DFT results

HSE06 on r2SCAN geometries run on amorphous indium gallium zinc oxide with an atomic ratio of In:Ga:Zn = 1:3:6, O atom (bonded to 4 Zn; to 3 Zn without the defect; 2.78 Å from the defect) at an O vacancy holding one H (charge -1; as H on metal; the missing O was bonded to 1 Ga and 3 Zn; nearest metals Zn at 1.7 Å, Ga at 1.8 Å, Zn at 2.1 Å, Zn at 2.1 Å and Ga at 3.4 Å) (remark: such values missed their lab check; a learned potential made the glass; it may ionize in a larger cell; metals trap two of the electrons, and in HSE06 such forms are almost never as stable as charge +1) finished: ¹⁷O NMR quadrupolar coupling parameter C_Q = 2.13 MHz